Calculated properties

Co3PtNi2 in P2/m by optB88-vdW+SOC -> average DOS within approximately ±0.2 eV of the Fermi level 1.160 states/eV per atom, largest on-site spin moment 1.707 μ_B, largest absolute orbital contribution to an atom's magnetic moment 0.076 μ_B
TiV₄Cr in #216 by HSE -> average DOS within approximately ±0.2 eV of the Fermi level 1.148 states/eV per atom
Sn4GeTe5 in R-3m by HSE -> calculated direct band gap 0.243 eV
AuBiO₂ in #194 by GGA-PBEsol -> calculated direct band gap 1.469 eV